DFT results

Task: estimate the DD-RSH-CAM result for a F dopant on an O site in dysprosium sesquioxide (space group Ia$\bar{3}$).
Answer: distance from the F atom to its nearest neighbour, Dy (charge +1) 2.34 Å, displacement of the F atom from the lattice site (charge +1) 0.05 Å, distance from the F atom to its nearest neighbour, Dy (charge 0) 2.33 Å, displacement of the F atom from the lattice site (charge 0) 0.07 Å, distance from the F atom to its nearest neighbour, Dy (charge -1) 2.25 Å and displacement of the F atom from the lattice site (charge -1) 0.30 Å